Q: What does PBEsol on HSE06 geometries give for a vacancy–Ga defect pair (Vac_O–Ga_Al) in theta-Al₂O₃ (charge: +1 e, spin: 1/2, sites: Al (CN 4, avg. Al–O 1.77 Å) and O (CN 3, avg. O–Al 1.83 Å), point group: ~Cs) (remark: this charge is never the stable one)?
A: The total spin population on the Al atoms is 0.17 electrons, the total spin population on the Ga atoms is 0.44 electrons and the total spin population on the O atoms is 0.38 electrons.